Calculated properties

wurtzite AlN, Ca–Ga complex (Ca<sub>Al</sub>–Ga<sub>Al</sub>), charge 0, spin 1/2, about C1 symmetry, nucleus: Al with 4 N at 1.86 to 1.90 Å, 1.9 Å from the atom with the most spin by r2SCAN on HSE06 geometries (remark: the isotropic part lacks core polarization) → isotropic ²⁷Al HFCC -25.9 MHz, ²⁷Al anisotropic hyperfine constant b (A∥ = a + 2b) 0.55 MHz
alpha-Al<sub>2</sub>O<sub>3</sub>, F–F complex (F<sub>O</sub>–F<sub>O</sub>), charge -1, spin 1/2, about C1 symmetry, nucleus: Al with 1 F at 1.89 Å and 2 O at 1.89 to 1.93 Å, with the most spin by DD-PBE0 on HSE06 geometries (remark: this charge is never the stable one; the isotropic part lacks core polarization) → isotropic ²⁷Al HFCC 4.64 MHz, ²⁷Al anisotropic hyperfine constant b (A∥ = a + 2b) 34.2 MHz
HfZrO4 [Pc], Al on Hf's site next to W on Hf's site, polar orthorhombic phase, Hf and Zr in alternate (001) planes, charge -2, spin 3/2, about C1 symmetry, nucleus: Al with 6 O at 1.87 to 2.12 Å, part of the defect, 3.71 Å from the atom with the most spin by r2SCAN on HSE06 geometries (remark: the isotropic part lacks core polarization) → isotropic ²⁷Al HFCC 1.66 MHz, ²⁷Al anisotropic hyperfine constant b (A∥ = a + 2b) 0.44 MHz
ZrSiO4 [I41/amd], Al on Si's site next to N on O's site, charge +3, spin 1/2, about C1 symmetry, nucleus: Al with 4 O at 1.70 to 1.81 Å, part of the defect, 2.94 Å from the atom with the most spin by HSE06 (remark: the isotropic part lacks core polarization) → isotropic ²⁷Al HFCC -0.53 MHz, ²⁷Al anisotropic hyperfine constant b (A∥ = a + 2b) 0.68 MHz
tetragonal GeO<sub>2</sub>, Al–N complex (Al<sub>Ge</sub>–N<sub>O</sub>), charge +1, spin 1/2, about C1 symmetry, nucleus: Al with 5 O at 1.76 to 1.97 Å and 1 N at 1.89 Å, part of the defect, 1.89 Å from the atom with the most spin by r2SCAN on HSE06 geometries (remark: this charge is never the stable one; the isotropic part lacks core polarization) → isotropic ²⁷Al HFCC -14.7 MHz, ²⁷Al anisotropic hyperfine constant b (A∥ = a + 2b) 1.73 MHz